Simulation summary

[PET-OMat-S (machine-learned potential)] SnBa4S5 in I4/m, #87: shear modulus (Hill average) = 24.32 GPa, Young's modulus (Hill average) = 61.15 GPa, elastic constant C11 = 86.77 GPa, elastic constant C12 = 23.53 GPa, elastic constant C13 = 15.82 GPa, elastic constant C33 = 94.14 GPa
[PET-MAD-S 1.6 (machine-learned potential)] Zn4STe3 in P1, neutral Te vacancy (site 2 of 3), 32-atom cell, from the pure elements: formation energy = 3.37 eV